Simulation summary

crystal; space group; theory; modulus of elasticity in shear [GPa]; modulus of elasticity in tension [GPa]; Poisson's coefficient ν; mass per unit volume [g/cm3]; bulk modulus B [GPa]; AU
Ga3Ge4MgSr2; P-4m2; r2SCAN; 21.9; 58.1; 0.33; 5.22; 55.8; 1.6